Within r2SCAN on HSE06 geometries, a pair made of a substitutional Nb impurity at the Hf site and a substitutional Zr impurity at the Hf site (Nb_Hf–Zr_Hf) in monoclinic hafnium(IV) oxide (P2_1/c) (charge 0, spin 1/2, about C1 symmetry, nucleus: O with 1 Nb at 2.04 Å, 1 Zr at 2.04 Å and 1 Hf at 2.14 Å, 2.04 Å from the atom with the most spin) is found to have a Voronoi spin population of the atom of 0.033 electrons.